DFT results

At the r2SCAN+rVV10 level, hexagonal LaP₃O₉·3H₂O (P6̄) shows a crystal density of 3.05 g/cm3, a decomposition energy (negative if stable) of 34 meV atom⁻¹ and an E_coh per atom of 4.94 eV atom⁻¹. According to DFT (r2SCAN), hexagonal ScPdAl (P6₃/mmc) has a crystal density of 5.70 g/cm3, a decomposition energy (negative if stable) of 50 meV atom⁻¹, an E_coh per atom of 4.75 eV atom⁻¹ and an electronic DOS g(EF) of 0.44 per eV per atom. According to DFT (r2SCAN), Rb3RhH4 (I4/mmm) has a crystal density of 4.00 g/cm3, a decomposition energy (negative if stable) of 35 meV atom⁻¹ and an E_coh per atom of 2.42 eV atom⁻¹. According to DFT (r2SCAN), trigonal RaNiMn₂O₆ (P3̄1m) has a crystal density of 5.96 g/cm3, a decomposition energy (negative if stable) of 15 meV atom⁻¹ and an E_coh per atom of 5.10 eV atom⁻¹. According to DFT (r2SCAN), monoclinic Li₂Be₁₁H₂₄ (Cc) has a crystal density of 0.75 g/cm3 and a decomposition energy (negative if stable) of 15 meV atom⁻¹. According to r2SCAN+rVV10, triclinic CrVO₃ (P1) has a crystal density of 5.16 g/cm3. At the r2SCAN+rVV10 level, monoclinic Cs₃Lu₂Mg₂Cl₁₃ (C2) shows a crystal density of 3.58 g/cm3, a decomposition energy (negative if stable) of 51 meV atom⁻¹ and an E_coh per atom of 4.05 eV atom⁻¹. At the DFT (r2SCAN) level, orthorhombic CrGeVAsO₈ (Imm2) shows a crystal density of 5.49 g/cm3 and an E_coh per atom of 5.14 eV atom⁻¹. According to DFT (r2SCAN), rhombohedral LaCeOs₄ (R3̄m) has a crystal density of 15.40 g/cm3, an E_coh per atom of 6.86 eV atom⁻¹ and an electronic DOS g(EF) of 0.74 per eV per atom. At the DFT (r2SCAN) level, cubic Eu₃BiN (Pm3̄m) shows a crystal density of 8.71 g/cm3, a decomposition energy (negative if stable) of 21 meV atom⁻¹, an E_coh per atom of 3.88 eV atom⁻¹ and an electronic DOS g(EF) of 0.57 per eV per atom. At the DFT (r2SCAN) level, hexagonal LuIr₃B₂ (P6/mmm) shows a crystal density of 16.25 g/cm3, an E_coh per atom of 7.08 eV atom⁻¹ and an electronic DOS g(EF) of 0.30 per eV per atom. At the r2SCAN+U level, rhombohedral GaMoF₆ (R3̄) shows a crystal density of 4.56 g/cm3 and a decomposition energy (negative if stable) of -5 meV atom⁻¹. According to DFT-PBEsol, cubic FeHfF₆ has a crystal density of 4.38 g/cm3 and an electronic DOS g(EF) of 0.87 per eV per atom. At the DFT (r2SCAN) level, orthorhombic CsCoScTe₃ (Cmcm) shows a crystal density of 5.06 g/cm3 and an E_coh per atom of 3.73 eV atom⁻¹. According to r2SCAN+U, NaMnP2O7 (C2) has a crystal density of 3.41 g/cm3 and a decomposition energy (negative if stable) of 35 meV atom⁻¹. According to DFT-PBE, Ni2CoTe2 (P21/m) has a crystal density of 8.11 g/cm3, an E_coh per atom of 3.99 eV atom⁻¹ and an electronic DOS g(EF) of 0.72 per eV per atom. At the r2SCAN+rVV10 level, tetragonal NaInTe₂ (I4̄2d) shows a crystal density of 4.39 g/cm3, a decomposition energy (negative if stable) of 23 meV atom⁻¹ and an E_coh per atom of 2.90 eV atom⁻¹. According to DFT-PBE, kalsilite (KAlSiO₄) (P6₃) has a crystal density of 2.51 g/cm3, a decomposition energy (negative if stable) of -42 meV atom⁻¹ and an E_coh per atom of 5.82 eV atom⁻¹. Experiment gives it a density of 2.59 g/cm³ (kalsilite, hexagonal, 293 K). According to r2SCAN+rVV10, rhombohedral LiYSe₂ (R3̄m) has a crystal density of 4.62 g/cm3, a decomposition energy (negative if stable) of -60 meV atom⁻¹ and an E_coh per atom of 4.81 eV atom⁻¹. At the r2SCAN+U level, triclinic Mn₇V₂O₁₀ (P1̄) shows a crystal density of 5.13 g/cm3 and a decomposition energy (negative if stable) of 59 meV atom⁻¹. At the DFT (r2SCAN) level, OsAlGe (P4mm) shows a crystal density of 9.82 g/cm3, a decomposition energy (negative if stable) of 133 meV atom⁻¹, an E_coh per atom of 5.41 eV atom⁻¹ and an electronic DOS g(EF) of 0.31 per eV per atom. At the DFT (r2SCAN) level, KSnI3 (Cmcm) shows a crystal density of 4.29 g/cm3, a decomposition energy (negative if stable) of 0 meV atom⁻¹ and an E_coh per atom of 2.58 eV atom⁻¹. At the r2SCAN+U level, monoclinic Sr₄Sn₃VO₁₂ (P2₁/m) shows a crystal density of 6.16 g/cm3. At the DFT (r2SCAN) level, monoclinic Li₅VO₄F (Cm) shows a crystal density of 2.82 g/cm3, a decomposition energy (negative if stable) of 65 meV atom⁻¹ and an E_coh per atom of 4.70 eV atom⁻¹.